{"compound": "cubic diamond (C)", "system": "substitutional Hf, charge +1, spin 1/2, about Cs symmetry, nucleus: C with 4 C at 1.51 to 1.55 Å, 2.19 Å from the atom with the most spin, mean of 2 alike", "method": "PBEsol on HSE06 geometries", "¹³C isotropic hyperfine parameter a_iso [MHz]": 4.50, "anisotropic ¹³C HFC A_aniso (A∥ = A_iso + 2A_aniso) [MHz]": 2.17, "Voronoi atomic spin population ρ [electrons]": 0.014}
{"compound": "4H-SiC", "system": "substitutional Se impurity at the C site, 4H polytype, charge +1, spin 1/2, on the hexagonal site of C, about Cs symmetry, nucleus: C with 4 Si at 1.85 to 1.89 Å, 4.4 Å from the atom with the most spin, mean of 3 alike", "method": "PBEsol on HSE06 geometries", "¹³C isotropic hyperfine parameter a_iso [MHz]": 20.6, "anisotropic ¹³C HFC A_aniso (A∥ = A_iso + 2A_aniso) [MHz]": 0.82, "Voronoi atomic spin population ρ [electrons]": 0.010}
{"compound": "Al1 N1", "system": "complex of a substitutional C impurity at the N site and a substitutional Ga impurity at the Al site, charge 0, spin 1/2, about C1 symmetry, nucleus: C with 1 Ga at 1.93 Å and 3 Al at 1.94 to 2.04 Å, part of the defect and with the most spin", "method": "hybrid DFT (HSE06)", "¹³C isotropic hyperfine parameter a_iso [MHz]": 23.5, "anisotropic ¹³C HFC A_aniso (A∥ = A_iso + 2A_aniso) [MHz]": 55.9, "Voronoi atomic spin population ρ [electrons]": 0.616, "net s-electron spin within the atom's projector augmented-wave sphere [electrons]": 0.014, "atomic p spin population ρp (PAW sphere) [electrons]": 0.315}
{"compound": "h-BN", "space_group": "P6_3/mmc, #194", "system": "complex of a substitutional C impurity at the B site and a substitutional C impurity at the N site, at the measured lattice, charge -1, spin 1/2, about C2v symmetry, nucleus: C with 1 C at 1.40 Å and 2 B at 1.48 Å, part of the defect, 1.4 Å from the atom with the most spin", "method": "DD-PBE0 on HSE06 geometries", "¹³C isotropic hyperfine parameter a_iso [MHz]": -27.6, "anisotropic ¹³C HFC A_aniso (A∥ = A_iso + 2A_aniso) [MHz]": 1.13, "Voronoi atomic spin population ρ [electrons]": 0.005}
{"compound": "β-Ga2O3", "system": "substitutional C impurity at the O site, charge -1, spin 1/2, on the O site with 3 Ga at a mean 1.87 Å, about Cs symmetry, nucleus: C with 3 Ga at 1.87 to 1.90 Å, part of the defect and with the most spin", "method": "PBEsol on HSE06 geometries", "¹³C isotropic hyperfine parameter a_iso [MHz]": 71.3, "anisotropic ¹³C HFC A_aniso (A∥ = A_iso + 2A_aniso) [MHz]": 64.7, "Voronoi atomic spin population ρ [electrons]": 0.751}
{"compound": "Ge", "system": "complex of substitutional C and substitutional N, at the measured lattice, charge -2, spin 1/2, about C1 symmetry, nucleus: C with 1 N at 1.24 Å and 2 Ge at 2.05 to 2.10 Å, part of the defect, 4.3 Å from the atom with the most spin", "method": "PBEsol on HSE06 geometries", "remark": "probably depends on the cell's size", "¹³C isotropic hyperfine parameter a_iso [MHz]": 2.87, "anisotropic ¹³C HFC A_aniso (A∥ = A_iso + 2A_aniso) [MHz]": -0.14, "Voronoi atomic spin population ρ [electrons]": 0.003}